DFT results

Q: What does r²SCAN give for NaBS2 in R-3c?
A: The density ρ is 1.98 g/cm^3, the E_hull (compound itself excluded from the hull) is 3 meV atom⁻¹ and the cohesive energy of the solid is 4.20 eV atom⁻¹.

Q: What does PBE give for K2Cu2TiS4 in P4_2/mcm?
A: The density ρ is 3.13 g/cm^3 and the cohesive energy of the solid is 4.00 eV atom⁻¹.

Task: estimate the r²SCAN result for Be3Al2Si5C8 in R3m.
Answer: density ρ 3.03 g/cm^3, E_hull (compound itself excluded from the hull) 49 meV atom⁻¹ and cohesive energy of the solid 5.95 eV atom⁻¹

Task: estimate the r²SCAN result for Ag5Zn2Fe3O10 in C2/m.
Answer: density ρ 6.84 g/cm^3, E_hull (compound itself excluded from the hull) -12 meV atom⁻¹, cohesive energy of the solid 4.03 eV atom⁻¹ and density of states at the Fermi level 0.12 per eV per atom

Q: What does r²SCAN give for Ca2CdZn3 in R-3m?
A: The density ρ is 5.12 g/cm^3, the E_hull (compound itself excluded from the hull) is 58 meV atom⁻¹ and the density of states at the Fermi level is 0.49 per eV per atom.

Q: What does r2SCAN+rVV10 give for Li3WO3F3 in P2_1/m?
A: The density ρ is 4.77 g/cm^3, the E_hull (compound itself excluded from the hull) is 82 meV atom⁻¹ and the cohesive energy of the solid is 5.22 eV atom⁻¹.

Q: What does r²SCAN give for Mn2Au in I4/mmm?
A: The density ρ is 10.88 g/cm^3, the cohesive energy of the solid is 3.64 eV atom⁻¹ and the density of states at the Fermi level is 0.245 per eV per atom.

Task: estimate the PBE result for Ca3BiI3 in Pm-3m.
Answer: density ρ 4.41 g/cm^3, E_hull (compound itself excluded from the hull) 16 meV atom⁻¹ and cohesive energy of the solid 3.11 eV atom⁻¹